DFT results

Nb5MoSnTe in Pmm2 was studied in r²SCAN+rVV10, where its net moment equals 0.00 μB per atom.
rhombohedral Bi1 Sb1 in R3̄m was studied in r²SCAN+rVV10, where its net moment equals 0.00 μB per atom.
tetragonal Mg1 Ni2 O4 in I4₁/amd was studied in Boltzmann equation in r²SCAN+U, where its mean width of the phonons, as a share of their frequency, in r2SCAN+U at 300 K equals 0.9 %.
trigonal Al2 Sb3 in P3m1 (non-spin-polarized) was studied in r²SCAN+rVV10, where its density equals 4.71 g/cm³ and its cohesive energy equals 3.31 eV/atom.
Within PBEsol+DMFT at 600 K with no U on the anions, orthorhombic Fe1 O3 Te1 in Pnma (double counting: following, bands: pbesol, kelvin: 600, wavelength: 633) is found to have a gap of the paramagnet in DMFT's optics of 2.1 eV, a reflectance at 633 nm by DMFT of 18 %, an absorption coefficient at 633 nm by DMFT of 0.0 per μm, a photon energy at which an insulator's absorption reaches 5 per μm by DMFT of 3.0 eV and a solar absorptance of a 200 nm film by DMFT of 13 %.
Within r²SCAN+rVV10, monoclinic Cs1 In1 Sb4 in C2 is found to have a volume of 40.2 Å³ per atom.
Within DFT-r2SCAN, the (110) surface of ZnAl2SiN4 in Pmc21 is found to have a surface energy of 2.44 J/m².
tetragonal In1 Li1 O2 in I4₁/amd was studied in DFT-r2SCAN, where its density equals 5.86 g/cm³, its energy above competing phases equals -42 meV/atom and its cohesive energy equals 4.36 eV/atom.